{"formula": "cubic MnLiGe", "sg": "F-43m, no. 216", "xc": "GGA-PBE", "formation energy per atom [eV per atom]": 0.04}
{"formula": "RbKMgF4", "sg": "R3m", "xc": "PBE0", "formation energy per atom [eV per atom]": -3.06}